[DFT (r2SCAN)] Pt₃RhBa₄Si₃Sb in R3, #146: average vacancy-set energy = 2.08 eV
[DFT (r2SCAN)] Pd₃Te(001) slab in I4/mmm, #139: electron work function = 4.36 eV
[DFT (r2SCAN)] ordered Sn₀.₅Ge₀.₅Te₀.₅S₀.₅(101̄7) slab in P6₃mc, #186 (remark: may be polar): surface formation energy = 0.30 J/m^2
[r2SCAN+rVV10] Y₃Ba₂Te₆ in C2/m, #12: volumetric mass density = 5.32 g/cm^3, decomposition energy (negative if stable) = 28 meV per atom, atomization energy per atom = 4.78 eV atom⁻¹, total density of states (TDOS) at EF = 0.30 per eV per atom
[DFT (PBEsol)] PbPt₂Sb(103) slab in Pmmn, #59: surface formation energy = 0.80 J/m^2
[DFT (r2SCAN)] Al₂MnGe(112) slab in P4/nmm, #129: surface formation energy = 0.91 J/m^2
[DFT (r2SCAN)] Ti₂Cs₃ON₃ in Pnma, #62: volumetric mass density = 4.39 g/cm^3, atomization energy per atom = 4.51 eV atom⁻¹
[r2SCAN+U, at the ground state's structure] ordered Sr₀.₂₅Ca₀.₇₅Lu₂O₄ in Pmn2₁, #31: estimated EC − E_5d(Ce³⁺) = 0.82 eV